First-principles data

compound, system, method, remark, Gibbs energy of the reactant complex relative to the separated reactants (25 °C) [kJ/mol], "Gibbs energy of the first transition state relative to the separated reactants (Sn-F forms and H transfer, 25 °C) [kJ/mol]", "Gibbs energy of the intermediate relative to the separated reactants (with the bond whole and a new group other than water on the metal, 25 °C) [kJ/mol]", "Gibbs energy of the second transition state relative to the separated reactants (Sn-O breaks, 25 °C) [kJ/mol]", Gibbs energy of the product complex relative to the separated reactants (25 °C) [kJ/mol]
aqueous cleavage of the Sn-O bond of Sn(OH)3-OSn(OH)2CH3 (a cluster model of a tin-oxo resist) by HF2⁻, "pathway with the entering group first bound to the metal, at 1 M etchant with 3 more explicit waters", ωB97M-V/SMD//B3LYP-D4, "this method missed its lab check; includes the metal's uptake of water; the metal may hold too few waters; forms with a further bridge, which can be much lower, were left out", -17.4, -4.8, -66.1, -29.8, -84.1